DFT results

Q: What does r²SCAN give for nitrogen replacing oxygen adjacent to an oxygen-site vacancy in monoclinic hafnium dioxide (at O sites with 3 Hf neighbors (average 2.08 Å) and 3 Hf neighbors (average 2.08 Å), spin moment 0 μB in the +3 charge state and 1 μB in the +2 charge state, with the +2 charge state in a metastable structure) (remark: one charge is never the lowest (negative U); the host also self-traps holes; such barriers missed their lab check, and real ones can be far lower)?
A: The classical activation energy for hole capture at charge +2, from the CC diagram is 0.78 eV and the Marcus barrier for valence-band hole capture by the +2 charge state is 0.73 eV.

Q: What does rev-vdW-DF2 give for the reaction SiH3N(CH3)2* → N(CH3)2* + SiH3* on Ni-terminated δ-Ni2Si(100) (axes b < a < c) precovered with 5.7 Cl per nm² (1.05 nm² surface supercell) (remark: the layer rearranges into a higher form than its reference, and a lower one may exist)?
A: The dTS(N-Si), breaking bond is 2.12 Å, the abs(ν_imag) at the TS, rigid slab is 228 1/cm, the q_Bader(ads) at the TS is 0.04 e and the ZPE(TS) − ZPE(reactant state) is 0.07 eV.

Task: estimate the ωB97X-D3(BJ) result for gaseous Sc(C2H5)2Cl.
Answer: dipole moment 3.09 D

Q: What does r²SCAN give for Mg on Ga's site with added H near the interface of Al2O3 on GaN(0001) (in the GaN, 6.2 Å away from interface 1 with Al2O3, gallium face (0001)) (remark: one site in one model; not checked against measurements)?
A: The energy of reaction for passivation, with the atomic chemical potential fixed by H2 molecules and EF at the centre of the GaN band gap (negative if energy is released) is 0.17 eV.

Q: What does r2SCAN+rVV10 give for a gain peak (mostly the O-H stretch of weakly hydrogen-bonded OH bonded to Ga) in the infrared difference spectrum (after less before, reacting groups only, field normal to the surface, 20 cm-1 line width) of the step H2O(g) → OH* + H* (at two bonded surface atoms (bare Ga and bare N)) on bare (10-10) face of GaN (1.3 nm² supercell) (remark: the product may have lower forms)?
A: The band position (harmonic approximation) is 3751 1/cm.

Task: estimate the r²SCAN result for magnesium replacing aluminum adjacent to an aluminum-site vacancy in 2H-aluminium nitride (total magnetic moment 2 μB for q = 0 and 3 μB for q = -1) (remark: the spin is unsure; may be a broken-symmetry spin state; such energies were too low in their lab check).
Answer: vertical photoluminescence energy for electron capture at charge 0 3.65 eV, vertical defect-to-conduction-band transition energy, initial charge -1 4.47 eV, Eem for hole capture at q = -1 (vertical, if radiative) 0.44 eV and vertical photoionization energy for hole emission from charge state 0 1.25 eV

Q: What does r²SCAN give for a freestanding [110]-oriented nanowire, 1.49 nm in diameter, of purple gold (Fm-3m) (modeled as a periodic Al27Au14 cell of 41 atoms) (remark: partly reconstructed from the ideal cut)?
A: The average change in bond distances from the unrelaxed bulk cut to the optimized geometry is -1.2 % and the maximum internuclear distance across the wire is 13.6 Å.

Task: estimate the DD-PBE0 on HSE06 geometries result for gallium replacing indium adjacent to nitrogen replacing oxygen in bixbyite indium sesquioxide (charge 0, spin 1/2, on the In site with 6 O at a mean 2.19 Å, about C1 symmetry, nucleus: In with 5 O at 2.15 to 2.23 Å and 1 N at 2.18 Å, 2.18 Å from the atom with the most spin).
Answer: N↑ − N↓ in the atom's Voronoi cell -0.007 electrons